Calculated properties

Formula & Space group & System & Theory & Remark & Result \\
\hline
BeCu$_2$PbSe$_4$ & No. 42 & - & HSE & - & DOS within ~0.4 eV of E$_F$ 0.211 states/eV per atom \\
NiGe$_2$ & No. 64 & +2.25% shear strain between [100] and [010] & MGGAC & - & DOS within ~0.4 eV of E$_F$ 0.351 states/eV per atom \\
Nb$_7$Ni & No. 166 & on the lattice of Nb7Pt & optPBE-vdW & - & DOS within ~0.4 eV of E$_F$ 1.043 states/eV per atom \\
HfZrPt12In2 & I4/mmm & +4.5% biaxial strain in the (110) plane, other dimensions held & HSE & - & DOS within ~0.4 eV of E$_F$ 0.417 states/eV per atom; strain energy 84.61 meV/atom; average in-plane normal stress (+ tensile, − compressive) 16.49 GPa \\
PbO2 & Pnma & +3% uniaxial strain along [010], other dimensions held & GGA-PBEsol & doubtful: the average over energy may be far from the value at the Fermi level itself, and can even change the other way & DOS within ~0.4 eV of E$_F$ 0.571 states/eV per atom \\
W$_2$Ni$_6$SiGe$_3$ & No. 107 & - & r²SCAN & - & DOS within ~0.4 eV of E$_F$ 0.552 states/eV per atom \\
In$_9$SnBi$_2$ & No. 123 & - & r²SCAN & - & DOS within ~0.4 eV of E$_F$ 0.483 states/eV per atom \\
Nb2SSeTe2 & P3m1 & on the lattice of Mo2SSeTe2 & rVV10 & - & DOS within ~0.4 eV of E$_F$ 0.919 states/eV per atom \\
HfZrV$_6$Ge$_4$ & No. 38 & -1.2% biaxial strain in the (001) plane & r2SCAN+D3(BJ) & doubtful: the average over energy may be far from the value at the Fermi level itself, and can even change the other way & DOS within ~0.4 eV of E$_F$ 0.467 states/eV per atom \\
ScAgZn6 & Cmmm & P4/mmm order & SG4 & - & DOS within ~0.4 eV of E$_F$ 0.312 states/eV per atom \\
Mn$_5$Al$_6$ & No. 71 & - & rev-vdW-DF2 & - & DOS within ~0.4 eV of E$_F$ 0.756 states/eV per atom; spin polarisation in the vicinity of the Fermi level -41.93 %; largest on-site spin moment 2.448 Bohr magnetons \\
Zr$_3$PtPdNiAl$_3$ & No. 174 & - & r²SCAN & - & DOS within ~0.4 eV of E$_F$ 0.430 states/eV per atom \\
Cu4Ga4Se7Te & P3m1 & - & TASK & - & DOS within ~0.4 eV of E$_F$ 0.462 states/eV per atom \\
MoPdS$_4$ & No. 14 & on the lattice of MoPdSe4 & r²SCAN & - & DOS within ~0.4 eV of E$_F$ 0.597 states/eV per atom \\
TaNb$_{11}$ & No. 71 & +1% biaxial strain in the (010) plane & GGA-PBEsol & - & DOS within ~0.4 eV of E$_F$ 1.410 states/eV per atom; strain energy 1.782 meV/atom; average in-plane normal stress (+ tensile, − compressive) 1.572 GPa \\
Pb$_3$MnBi$_2$O$_9$ & No. 164 & - & GGA-PBEsol & - & DOS within ~0.4 eV of E$_F$ 0.109 states/eV per atom; spin polarisation in the vicinity of the Fermi level 20.04 %; largest on-site spin moment 2.626 Bohr magnetons \\
Re$_4$S$_5$Se$_2$Te & No. 156 & - & r2SCAN+D3(BJ) & - & DOS within ~0.4 eV of E$_F$ 0.770 states/eV per atom \\
Au4In3Sn3Sb2 & R3m & +1% biaxial strain in the (0001) plane, other dimensions held & optB88-vdW & - & DOS within ~0.4 eV of E$_F$ 0.445 states/eV per atom \\
NbSi2C3 & P3m1 & at 6 GPa & revTPSS & - & DOS within ~0.4 eV of E$_F$ 0.231 states/eV per atom \\
PdAsSe & P213 & - & GGA-PBEsol & - & DOS within ~0.4 eV of E$_F$ 0.435 states/eV per atom \\
HfTi$_2$PdNi$_3$P$_4$ & No. 6 & - & MS-B86bl & - & DOS within ~0.4 eV of E$_F$ 0.342 states/eV per atom \\
Sn$_3$Pb$_6$Si$_5$ & No. 160 & - & revTPSS & - & DOS within ~0.4 eV of E$_F$ 0.247 states/eV per atom \\
CdPd$_5$Zn$_2$ & No. 131 & - & DFT-LDA & - & DOS within ~0.4 eV of E$_F$ 0.359 states/eV per atom \\
MnPd4CuGa2 & P4/mmm & at 6 GPa & GGA-PBEsol & - & DOS within ~0.4 eV of E$_F$ 0.400 states/eV per atom; largest on-site spin moment 3.649 Bohr magnetons \\
Ru$_2$CuAl$_6$ & No. 15 & -1.5% uniaxial strain along [010] & r²SCAN & - & DOS within ~0.4 eV of E$_F$ 0.445 states/eV per atom; strain energy 0.889 meV/atom; axial stress under uniaxial loading (tensile positive) -0.873 GPa \\
Pd2SeS3 & P21 & -0.8% biaxial strain in the (001) plane & DFT-LDA & - & DOS within ~0.4 eV of E$_F$ 0.152 states/eV per atom \\
MnFe$_3$N$_4$ & No. 7 & - & GGA-PBEsol & doubtful: the average over energy may be far from the value at the Fermi level itself, and can even change the other way & DOS within ~0.4 eV of E$_F$ 0.719 states/eV per atom \\
Zr3TaMo8 & R3m & - & r²SCAN & - & DOS within ~0.4 eV of E$_F$ 0.573 states/eV per atom \\
IrO$_2$ & No. 205 & at 10 GPa & GGA-PBEsol & - & DOS within ~0.4 eV of E$_F$ 0.596 states/eV per atom \\
Hf$_8$Ru$_3$Pd & No. 123 & - & GGA-PBEsol & - & DOS within ~0.4 eV of E$_F$ 0.888 states/eV per atom; Voigt–Reuss–Hill shear modulus 74.10 GPa; VRH-averaged elastic modulus E 192.2 GPa; elastic stiffness constant C$_{11}$ 279.7 GPa; elastic stiffness constant C$_{12}$ 101.5 GPa; elastic stiffness constant C$_{13}$ 114.4 GPa \\
Y$_5$Ti$_3$N$_8$ & No. 166 & +0.8% uniaxial strain along [1-100] & N12 & - & DOS within ~0.4 eV of E$_F$ 0.284 states/eV per atom; strain energy 0.734 meV/atom; axial stress under uniaxial loading (tensile positive) 2.619 GPa \\
ZnLa$_5$S$_8$ & No. 82 & - & GGA-PBEsol & - & DOS within ~0.4 eV of E$_F$ 0.262 states/eV per atom \\